DFT results

TlCrVCl₆ [P-31c]
functional: r2SCAN+U+rVV10
mean spins with what they induce (Cr): 3 μB
mean spins with what they induce (V): 3 μB

BaCaMnTe₃ [Cmcm]
functional: r2SCAN
mean spins with what they induce (Mn): 4.92 μB

Au2NbVS4 [P-6m2]
functional: r2SCAN
remark: With all its spins parallel, the crystal lies 56 meV per spin above this order in r2SCAN, which is far less than in the model. So its spins don't follow the model, and none of these values can be relied on
mean spins with what they induce (V): 0.87 μB

Zn₂CrF₆ [P2₁/c]
functional: r2SCAN+U
mean spins with what they induce (Cr): 4 μB

K₂CuCl₄·2H₂O [P4₂/mnm]
functional: r2SCAN+U
mean spins with what they induce (Cu): 1 μB

Zn₂Mn₃O₈ [P6₃mc]
functional: r2SCAN+U
mean spins with what they induce (Mn): 3 μB

Tl₂Cr₂AsS₆ [C2/m]
functional: r2SCAN
mean spins with what they induce (Cr): 2.5 μB

CsLiMnTe₂ [I-4m2]
functional: r2SCAN
mean spins with what they induce (Mn): 4.86 μB

olivine LiFeAsO₄
functional: r2SCAN+U
mean spins with what they induce (Fe): 4 μB

AgPdIrF6 [P42nm]
functional: r2SCAN
mean spins with what they induce (Pd): 2 μB

NiGaCr₄Se₈ [F-43m]
functional: r2SCAN
mean spins with what they induce (Ni): 1.06 μB
mean spins with what they induce (Cr): 2.99 μB

SnTaV₂O₈ [Cmmm]
functional: r2SCAN
mean spins with what they induce (V): 1.5 μB